According to optB88-vdW, Bi at the Te position (Bi_Te) in MoSeTe (space group P6̄m2) (1 in 8) (remark: doubtful: it includes the strain energy of another functional's geometry) has a substitutional energy of 1.36 eV.
At the r²SCAN+D3(BJ)-ATM level, In₄Te₂SeS (space group P3m1) shows a calculated maximum bandgap in the neighbourhood of the Fermi energy of 0.372 eV and a calculated HOMO-LUMO gap of 0.372 eV.